First-principles data

harmonic transition-state theory on r2SCAN+rVV10//rev-vdW-DF2 run on reaction Cu(CH3)* + H* → Cu* + CH4* on Al-terminated θ-CuAl2(001) (remark: the same calculation in rev-vdW-DF2 missed its lab check on barriers; the surface itself rearranges; the saddle is only one stage's, and another may be higher; DFT didn't follow the whole path) finished: log10 of the backward rate constant in s⁻¹ (300 °C, per site at unit coverages) = 2.3
harmonic transition-state theory on rev-vdW-DF2 run on the reaction MoOF3* → MoOF2* + F* on Mo(111) (remark: this method missed its lab check on barriers; no saddle was found on the path) finished: log10 of the backward rate constant in s⁻¹ (300 °C, per site at unit coverages) = 8.1
harmonic transition-state theory on RPBE//rev-vdW-DF2 run on *SiF3I → *SiF2I + *F on t-MoSi2(112) (tetragonal phase, Si-terminated) (remark: only an estimate, as no saddle converged) finished: log10 of the backward rate constant in s⁻¹ (300 °C, per site at unit coverages) = -5.3, log10 of the reaction probability per collision from the gas (300 °C) = -14.2
harmonic transition-state theory on r2SCAN+rVV10//rev-vdW-DF2 run on SiC(CH3)(NCH3)2* decomposition to Me-amd* and Si* over Ir(111), Me-amd: N,N'-dimethylacetamidinate (remark: the same calculation in rev-vdW-DF2 missed its lab check on barriers; no saddle was found on the path) finished: log10 of the backward rate constant in s⁻¹ (300 °C, per site at unit coverages) = -13.1
harmonic transition-state theory on rev-vdW-DF2 run on Ta(CH2)* ⟶ Ta* + CH2* dissociation on the Si-terminated (10-12) facet of TaSi2 (remark: this method missed its lab check on barriers; the surface itself rearranges; the barrier may be too low, as DFT didn't follow the whole path) finished: log10 of the backward rate constant in s⁻¹ (300 °C, per site at unit coverages) = 6.8
harmonic transition-state theory on rev-vdW-DF2 run on formation of 2 O* from surface-bound O2 on the (0001) facet of Ru with an adlayer of 1.9 acetylacetonate ligands per nm², 1.59 nm² cell, acac: acetylacetonate (remark: this method missed its lab check on clean surfaces' barriers; no saddle, as the path falls straight to the products) finished: log10 of the backward rate constant in s⁻¹ (300 °C, per site at unit coverages) = -16.0
harmonic transition-state theory on RPBE//rev-vdW-DF2 run on PtF2(a) + H(a) → PtF(a) + HF(a) step at the silicon-terminated (011) plane of PtSi (indexed with b < a < c) (remark: only an estimate, as no saddle converged; further bonds break past the saddle) finished: log10 of the backward rate constant in s⁻¹ (300 °C, per site at unit coverages) = -0.9
harmonic transition-state theory on rev-vdW-DF2 run on TiF4* + AlH2* ⟶ AlH2F* + TiF3* step at the Al-terminated γ-TiAl (110) slab (remark: this method missed its lab check on barriers; a bond is so stretched that an adsorbate may be little more than its pieces) finished: log10 of the backward rate constant in s⁻¹ (300 °C, per site at unit coverages) = 10.2
harmonic transition-state theory on optB88-vdW//rev-vdW-DF2 run on the reaction RhCl(PF3)2* + Si* → Rh(PF3)2* + SiCl* on Rh(211) (remark: the same calculation in rev-vdW-DF2 missed its lab check on barriers; the barrier may be far too high, as the path may not begin at the reactant's lowest pose; only an estimate, as no saddle converged; further bonds break past the saddle) finished: log10 of the backward rate constant in s⁻¹ (300 °C, per site at unit coverages) = 0.6
harmonic transition-state theory on rev-vdW-DF2 run on fragmentation of surface-bound Mo((CH3)3CNH)(NH) into Mo(NH) and (CH3)3CNH adsorbates on Mo/N-terminated beta-Mo2N(001) (remark: this method missed its lab check on barriers; the program warned about an electronic state; no saddle was found on the path) finished: log10 of the backward rate constant in s⁻¹ (300 °C, per site at unit coverages) = 12.6
harmonic transition-state theory on rev-vdW-DF2 run on the reaction W(C2H4)F5* → WF5* + C2H4* on W(110) (remark: this method missed its lab check on barriers; the saddle is mainly another motion than the bond's breaking) finished: log10 of the backward rate constant in s⁻¹ (300 °C, per site at unit coverages) = 0.4
harmonic transition-state theory on rev-vdW-DF2 run on Si3H8* + Cl* → SiH3SiH2SiH2* + HCl* on the Si-terminated C49-TiSi2(021) surface (lattice parameters a < c < b) (remark: this method missed its lab check on barriers) finished: log10 of the backward rate constant in s⁻¹ (300 °C, per site at unit coverages) = 2.9
harmonic transition-state theory on optB88-vdW//rev-vdW-DF2 run on decomposition of adsorbed Al(CH2CHCH2)(C2H5) to adsorbed Al(C2H5) and adsorbed CH2CHCH2 on Al/Rh-terminated RhAl(110) (remark: the same calculation in rev-vdW-DF2 missed its lab check on barriers) finished: log10 of the backward rate constant in s⁻¹ (300 °C, per site at unit coverages) = 7.5
harmonic transition-state theory on r2SCAN+rVV10//rev-vdW-DF2 run on reaction cyclo[CCHCHCHCH]* → CHCHCHCHC* on Ru/Si-terminated CsCl-type RuSi(110) (remark: the same calculation in rev-vdW-DF2 missed its lab check on barriers; the surface itself rearranges) finished: log10 of the backward rate constant in s⁻¹ (300 °C) = 2.9
harmonic transition-state theory on optB88-vdW//rev-vdW-DF2 run on decomposition SiI2* → SiI* + I* over Si-terminated IrSi(011), indexed with b < a < c (remark: the same calculation in rev-vdW-DF2 missed its lab check on barriers; an adsorbate has partly split) finished: log10 of the backward rate constant in s⁻¹ (300 °C, per site at unit coverages) = 9.5
harmonic transition-state theory on RPBE//rev-vdW-DF2 run on Zn(C2H5)(acac)* → Zn(C2H5)* + acac* on Ni(111), acac: acetylacetonate (remark: no saddle was found on the path) finished: log10 of the backward rate constant in s⁻¹ (300 °C, per site at unit coverages) = 9.9, log10 of the reaction probability per collision from the gas (300 °C) = -10.9
harmonic transition-state theory on rev-vdW-DF2 run on reaction Co(iPr-amd)2* → Co(CH3CH(CH2)NC(CH3)NCH(CH3)CH3)(iPr-amd)* + H* on Co/Si-terminated CoSi(100), iPr-amd: N,N'-diisopropylacetamidinate (remark: this method missed its lab check on barriers; the barrier may be too low, as DFT didn't follow the whole path) finished: log10 of the backward rate constant in s⁻¹ (300 °C, per site at unit coverages) = 7.1, log10 of the reaction probability per collision from the gas (300 °C) = 0.0
harmonic transition-state theory on RPBE//rev-vdW-DF2 run on the reaction Al(C2H5)2I* → Al(C2H5)I* + C2H5* on Al/Sc-terminated Al3Sc(111) finished: log10 of the backward rate constant in s⁻¹ (300 °C, per site at unit coverages) = 6.4, log10 of the reaction probability per collision from the gas (300 °C) = -6.5